r2SCAN+rVV10 predicts that an antiparallel bilayer of GaSe-type AlSe on GaSe sliding from AbbA BaaB to AbbA CbbC stacking (site order bottom to top, uppercase = anion, coherently strained layers) (remark: not checked against measurements) has a ΔE_slide out of AbbA BaaB stacking of 13.71 meV per unit cell, a sliding barrier per area (out of AbbA BaaB stacking) of 1.128 meV/Å² and an Eb,slide out of AbbA CbbC stacking of 11.17 meV per unit cell.